DFT results

Zn3PdLa3 [Imm2, no. 44] | DFT (r2SCAN) | stiffness matrix element C44: 11.1 GPa | stiffness matrix element C55: 1.7 GPa | stiffness matrix element C66: 22.4 GPa